Calculated properties

AuAl (P21/m) (cell with β = 92°) was studied in r2SCAN (remark: not checked against measurements), where its Schottky defect formation energy per formula unit (defects far apart) equals 1.54 eV, its antisite pair formation energy (defects far apart) equals 1.94 eV, its Au Frenkel pair formation energy (defects far apart) equals 2.58 eV and its Al Frenkel pair formation energy (defects far apart) equals 2.75 eV.
cubic CoSi (P213, no. 198) was studied in PBEsol (remark: not checked against measurements), where its Schottky defect formation energy per formula unit (defects far apart) equals 3.27 eV, its antisite pair formation energy (defects far apart) equals 5.36 eV, its Co Frenkel pair formation energy (defects far apart) equals 5.88 eV and its Si Frenkel pair formation energy (defects far apart) equals 8.91 eV.
Within r2SCAN, W5Si3 (I4/mcm) (remark: not checked against measurements) is found to have a Schottky defect formation energy per formula unit (defects far apart) of 4.71 eV, an antisite pair formation energy (defects far apart) of 2.23 eV, a W Frenkel pair formation energy (defects far apart) of 6.48 eV and a Si Frenkel pair formation energy (defects far apart) of 6.18 eV.
orthorhombic Cu3Al (Pmmn, no. 59) (with the a axis shorter than b) was studied in PBEsol (remark: not checked against measurements), where its Schottky defect formation energy per formula unit (defects far apart) equals 4.73 eV, its antisite pair formation energy (defects far apart) equals 0.77 eV, its Cu Frenkel pair formation energy (defects far apart) equals 4.25 eV and its Al Frenkel pair formation energy (defects far apart) equals 5.47 eV.
monoclinic Al8Mo3 (C2/m, no. 12) (cell with β = 101°) was studied in RPBE (remark: not checked against measurements), where its Schottky defect formation energy per formula unit (defects far apart) equals 20.07 eV, its antisite pair formation energy (defects far apart) equals 3.46 eV, its Al Frenkel pair formation energy (defects far apart) equals 5.56 eV and its Mo Frenkel pair formation energy (defects far apart) equals 6.82 eV.
Al2Y (Fd-3m) was studied in PBEsol (remark: not checked against measurements), where its Schottky defect formation energy per formula unit (defects far apart) equals 5.21 eV, its antisite pair formation energy (defects far apart) equals 3.42 eV, its Al Frenkel pair formation energy (defects far apart) equals 5.32 eV and its Y Frenkel pair formation energy (defects far apart) equals 7.66 eV.
Within RPBE, hexagonal Ti5Si3 (P63/mcm, no. 193) (remark: not checked against measurements) is found to have a Schottky defect formation energy per formula unit (defects far apart) of 18.51 eV, an antisite pair formation energy (defects far apart) of 4.74 eV, a Ti Frenkel pair formation energy (defects far apart) of 5.32 eV and a Si Frenkel pair formation energy (defects far apart) of 3.45 eV.
tetragonal Os2Al3 (I4/mmm, no. 139) was studied in r2SCAN (remark: not checked against measurements; uses lower magnetic states in which it wasn't relaxed), where its Schottky defect formation energy per formula unit (defects far apart) equals 11.31 eV, its antisite pair formation energy (defects far apart) equals 2.67 eV, its Os Frenkel pair formation energy (defects far apart) equals 9.04 eV and its Al Frenkel pair formation energy (defects far apart) equals 7.79 eV.
Within PBEsol, orthorhombic RhSi (Pnma, no. 62) (remark: not checked against measurements) is found to have a Schottky defect formation energy per formula unit (defects far apart) of 4.44 eV, an antisite pair formation energy (defects far apart) of 6.03 eV, a Rh Frenkel pair formation energy (defects far apart) of 5.32 eV and a Si Frenkel pair formation energy (defects far apart) of 5.29 eV.